Calculated properties

Within PBEsol, GaTi3Zn2 [P4/mmm] (+1.5% biaxial strain in the (001) plane, other dimensions held) is found to have an average DOS within approximately ±0.2 eV of the Fermi level of 0.973 states/eV per atom, an energy relative to the unstrained structure of 5.503 meV atom⁻¹ and an average in-plane normal stress (+ tensile, − compressive) of 3.701 GPa.
Within LDA, Ni2SbZr [P63/mmc] is found to have an average DOS within approximately ±0.2 eV of the Fermi level of 0.718 states/eV per atom.